Computed values

HfO2(001) (monoclinic, hydroxylated, bridging OH at 7.6 nm⁻²), surface Hf atom (bonded to 6 O, and to O of the adsorbate; 1.1 Å below the adsorbate-free surface's top heavy atom) beside intact adsorbed MeOH, 0.95 nm⁻² coverage / PBEsol ΔSCF on r2SCAN+rVV10 geometries (remark: its lab check passed, but had no case like this; its calibration, in a metal, may not carry over; less sure for a transition metal in a compound) / core-level Hf 4f7/2 binding energy (from the vacuum level of the adsorbate-free surface, calibrated to one measured line): 21.06 eV
aqueous cleavage of the Ge-O bond of Ge(GeH3)(OH)2-OGeH3 (a cluster model of germanium's native oxide) by water, neat H₂O, associative path, 3 added explicit H₂O / B3LYP-D4/C-PCM (remark: this method missed its lab check) / Gibbs energy rise at 25 °C (between the two points that set ωB97M-V's barrier): 88.0 kJ/mol
amorphous In-Zn mixed oxide with a molar In-to-Zn ratio of 2:1, O atom (bonded to 3 In and 1 Zn; 3.25 Å from the defect) at interstitial H (charge -1; as a hydroxyl; nearest metals Zn at 2.3 Å, Zn at 2.4 Å, Zn at 2.7 Å, In at 2.7 Å and In at 3.0 Å) / HSE06 on r2SCAN geometries (remark: such values missed their lab check; a learned potential made the glass; it may ionize in a larger cell; metals trap two of the electrons, and in HSE06 such forms are almost never as stable as charge +1; the sign means little, as η is near 1) / quadrupole coupling C_Q of ¹⁷O: 1.90 MHz
reaction MoO2(acac)2* → MoO2(CH3C(O)CHC(CH2)O)(acac)* + H* on Mo(321) precovered with 5.4 CO per nm², 1.67 nm² cell, acac: acetylacetonate / RPBE//rev-vdW-DF2 (remark: the surface itself rearranges; the layer rearranges into a higher form than its reference, and a lower one may exist) / activation barrier from the adsorbed reactant: 1.09 eV / energy of the transition state relative to the gas-phase reactant: -0.09 eV
(2×1)-reconstructed Si0.5Ge0.5(100) surface with each dimer atom terminated by one hydrogen atom, etch step H2O2(g) → H2O (near the surface, with no covalent bond to it) + O (on a further Si and a further Si), with the surface's Si-Si parted (the first reaction of H2O2 near the Si-Ge back bond of (*Ge)2(*GeH)SiH), near the site: one Ge that starts bonded to Si at 2.39, Si at 2.40, Si at 2.44 and Ge at 2.45 Å, 1.22 nm² cell / rev-vdW-DF2//r2SCAN+rVV10 (remark: not checked against measurements; one random arrangement of the alloy) / adsorption energy before reaction (negative if bound): -0.28 eV / reaction energy (from the separated reactants to the product): -4.66 eV
amorphous In-Ga mixed oxide with a molar In-to-Ga ratio of 1:2, O atom (bonded to 1 In and 3 Ga; 3.56 Å from the defect) at an O vacancy holding one H (charge -1; as H on metal; the missing O was bonded to 1 In and 2 Ga; nearest metals Ga at 1.7 Å, Ga at 1.9 Å, In at 2.2 Å, In at 3.2 Å and Ga at 3.5 Å) / DFT (r2SCAN) (remark: not checked against measurements; a learned potential made the glass; the structure isn't a minimum in HSE06; metals trap two of the electrons, and in HSE06 such forms are almost never as stable as charge +1; without the cell's charged background, about 0.2 eV higher per unit of positive charge; with the core hole its sign may differ) / initial-state O 1s binding-energy shift (relative to its element's mean in the defect-free film): 0.02 eV / initial-state O 1s binding-energy shift (relative to the same atom without the defect): 0.15 eV
amorphous Ga-Zn mixed oxide with a molar Ga-to-Zn ratio of 1:1, O atom (bonded to 2 Ga and 2 Zn at 1.99 to 2.05 Å), undefected host, quenched structure no. 4 / DFT (r2SCAN) (remark: such values missed their lab check; a learned potential made the glass; the sign means little, as η is near 1) / quadrupole coupling C_Q of ¹⁷O: 2.39 MHz / field-gradient asymmetry η: 0.92
OH-terminated α-cristobalite SiO2(101) with 4.9 single Si-OH groups per nm², band of the O-H stretch of hydrogen-bonded OH bonded to Si (one mode per cell) at the reacting site before the step O-HfCl3* + NH3 → O-HfCl2(NH2)* + HCl (earlier: HfCl4 binds at O-H and loses Cl as HCl), supercell cross-section 1.6 nm² / rev-vdW-DF2 / mean length of the stretching bonds: 0.981 Å